Calculated properties

orthorhombic Ca3GaP3 in Cmce
functional: r²SCAN
F_vib including zero-point energy at 50 K: 36 meV per atom
F_vib including zero-point energy at 100 K: 33 meV per atom
F_vib including zero-point energy at 200 K: 18 meV per atom
F_vib including zero-point energy at 298 K: -8 meV per atom
F_vib including zero-point energy at 600 K: -130 meV per atom
F_vib including zero-point energy at 1000 K: -351 meV per atom

Ca2ZnO3 in Cmc21
functional: r²SCAN
average Ca vibrational frequency ω_av: 242 cm⁻¹
average Zn vibrational frequency ω_av: 176 cm⁻¹
average O vibrational frequency ω_av: 380 cm⁻¹

Be(OH)2 in P212121
functional: r²SCAN
static relative permittivity: 4.6

InGaCr2O6 in R3
functional: r²SCAN+U and HSE06
single-crystal elastic constant C15: -8.3 GPa